DFT results

DFT-PBEsol predicts that VZn₂Ge₂ (space group Imm2, #44) (remark: doubtful: the run may have ended in a false, metastable or unconverged electronic or spin state) has a ΔHf of 0.1 eV atom⁻¹.